{"compound": "tetragonal BaPdSi3", "space_group": "I4mm", "method": "r2SCAN", "mean ε2 of the transitions between bands from 800 to 2500 nm": 31.8, "mean absorption of a small sphere in water from 700 to 1350 nm [μm² per μm³]": 6.3, "mean absorption of a small sphere in water from 400 to 700 nm [μm² per μm³]": 14.2}
{"compound": "monoclinic C5Ni3Pr4", "space_group": "C2/m", "method": "r2SCAN", "mean ε2 of the transitions between bands from 800 to 2500 nm": 28.3, "mean absorption of a small sphere in water from 700 to 1350 nm [μm² per μm³]": 6.4, "mean absorption of a small sphere in water from 400 to 700 nm [μm² per μm³]": 20.8}
{"compound": "tetragonal Ir2Nb", "space_group": "I4_1/amd", "method": "r2SCAN", "mean ε2 of the transitions between bands from 800 to 2500 nm": 40.7, "mean absorption of a small sphere in water from 700 to 1350 nm [μm² per μm³]": 2.8, "mean absorption of a small sphere in water from 400 to 700 nm [μm² per μm³]": 6.5}
{"compound": "orthorhombic CSiZr3", "space_group": "Cmcm", "method": "r2SCAN", "mean ε2 of the transitions between bands from 800 to 2500 nm": 20.4, "mean absorption of a small sphere in water from 700 to 1350 nm [μm² per μm³]": 6.98, "mean absorption of a small sphere in water from 400 to 700 nm [μm² per μm³]": 14.4}
{"compound": "hexagonal CSi3Zr5", "space_group": "P6_3/mcm", "method": "r2SCAN", "mean ε2 of the transitions between bands from 800 to 2500 nm": 24.0, "mean absorption of a small sphere in water from 700 to 1350 nm [μm² per μm³]": 5.3, "mean absorption of a small sphere in water from 400 to 700 nm [μm² per μm³]": 10.9}